First-principles data

Task: estimate the r2SCAN+rVV10 result for KSbSeS (space group C2).
Answer: electron effective mass m* 0.51 m_e

Task: estimate the r2SCAN+rVV10 result for GeO2N (space group P2/m).
Answer: electron effective mass m* 0.62 m_e

Q: What does DFT (r2SCAN) give for TlCuPu2S4 (space group Cmcm)?
A: The electron effective mass m* is 4.60 m_e.

Q: What does hybrid DFT (HSE06) give for V₇O₁₃ (space group P-1)?
A: The electron effective mass m* is 3.10 m_e.

Q: What does r2SCAN+rVV10 give for Cs₂Ge₃Cl₈ (space group C2/m)?
A: The electron effective mass m* is 1.50 m_e.

Q: What does r2SCAN+rVV10 give for LiSO₃Br (space group C2/m)?
A: The electron effective mass m* is 1.20 m_e.

Q: What does r2SCAN+rVV10 give for Ba₃AlS₄Cl (space group Pnma)?
A: The electron effective mass m* is 0.89 m_e.

Task: estimate the DFT (r2SCAN) result for Zn₃FeCr₈Se₁₆ (space group R3m).
Answer: electron effective mass m* 1.10 m_e